DFT results

Mg3Sc3Pd2Au(10-10) (P-62m), 12.4 Å film by PBEsol -> density of states N(E) averaged over approximately EF ± 0.2 eV 0.877 states/eV per atom
Zr3Mn2Zn (P4/mmm) by PBEsol -> density of states N(E) averaged over approximately EF ± 0.2 eV 1.056 states/eV per atom
SrNi2Ge2(101) (I4/mmm), 3.8 Å film by r2SCAN (remark: doubtful) -> density of states N(E) averaged over approximately EF ± 0.2 eV 0.357 states/eV per atom
V4Ru4Ni5(100) (I4/m), 13.8 Å film by r2SCAN -> density of states N(E) averaged over approximately EF ± 0.2 eV 0.878 states/eV per atom
V4Pt(10-11) (R-3m), 3.5 Å film by r2SCAN -> density of states N(E) averaged over approximately EF ± 0.2 eV 1.124 states/eV per atom
NiAlNO(101) (P4/nmm), 15.6 Å film by LDA -> density of states N(E) averaged over approximately EF ± 0.2 eV 0.327 states/eV per atom
SrNiO3(001) (Pnma), 10.7 Å film by r2SCAN -> density of states N(E) averaged over approximately EF ± 0.2 eV 0.347 states/eV per atom
MgAg3ZnGa(100) (P21/m), 14.8 Å film by r2SCAN (remark: doubtful) -> density of states N(E) averaged over approximately EF ± 0.2 eV 0.351 states/eV per atom
LaTa2Fe3(110) (P4/mmm), 6.4 Å film by HSE06 -> density of states N(E) averaged over approximately EF ± 0.2 eV 0.490 states/eV per atom, near-EF spin polarization 16.10 %, maximum site-projected spin moment 2.961 Bohr magnetons
RuRh4Al5 (P4/mmm) by vdW-DF-cx -> density of states N(E) averaged over approximately EF ± 0.2 eV 0.228 states/eV per atom
FePt2, (10-10)-cut slab, about 13 Å thick, with Mn for the outermost Fe by r2SCAN -> density of states N(E) averaged over approximately EF ± 0.2 eV 0.619 states/eV per atom, near-EF spin polarization -44.79 %, maximum site-projected spin moment 4.237 Bohr magnetons
HfPtSe3Te (C2/m), two-dimensional structure, 1 layer by LDA -> density of states N(E) averaged over approximately EF ± 0.2 eV 0.259 states/eV per atom
CoFe2Se4(010) (C2/m), 5.2 Å film by PBEsol -> density of states N(E) averaged over approximately EF ± 0.2 eV 0.806 states/eV per atom, near-EF spin polarization -31.66 %, maximum site-projected spin moment 1.911 Bohr magnetons
Pd4CuSn(100) (C2/m), 9.0 Å film by BEEF-vdW (remark: doubtful) -> density of states N(E) averaged over approximately EF ± 0.2 eV 0.379 states/eV per atom
Cu2Al(001) (Cmcm), 8.5 Å film by r2SCAN -> density of states N(E) averaged over approximately EF ± 0.2 eV 0.358 states/eV per atom
Co5Pt4, (110)-cut slab, about 11 Å thick ({100} on the underlying cubic axes), with Fe for the outermost Co by PBEsol -> density of states N(E) averaged over approximately EF ± 0.2 eV 1.093 states/eV per atom, near-EF spin polarization -56.92 %, maximum site-projected spin moment 2.998 Bohr magnetons
AgInBi(110) (F-43m), 7.2 Å film by r²SCAN+SOC (remark: doubtful) -> density of states N(E) averaged over approximately EF ± 0.2 eV 0.399 states/eV per atom
Mo3Ru2Ni(11-20) (P-6m2), 8.2 Å film by PBEsol -> density of states N(E) averaged over approximately EF ± 0.2 eV 1.104 states/eV per atom
SrTiIr(100) (P4/nmm), 6.4 Å film by r2SCAN -> density of states N(E) averaged over approximately EF ± 0.2 eV 1.126 states/eV per atom
HfTiCu(110) (P4/mmm), 8.6 Å film by r2SCAN -> density of states N(E) averaged over approximately EF ± 0.2 eV 1.115 states/eV per atom
L21 VRu2Ga(110), 4.2 Å film by HSE06 -> density of states N(E) averaged over approximately EF ± 0.2 eV 0.448 states/eV per atom
Cs2TaI6 (Fm-3m), (111) surface, 19.7 Å film by r2SCAN -> density of states N(E) averaged over approximately EF ± 0.2 eV 1.116 states/eV per atom
LiRuO3(11-20) (R-3c), 10.1 Å film by PBEsol -> density of states N(E) averaged over approximately EF ± 0.2 eV 0.386 states/eV per atom
TiNiAl6(010) (C2/m), 3.9 Å film by LDA -> density of states N(E) averaged over approximately EF ± 0.2 eV 0.860 states/eV per atom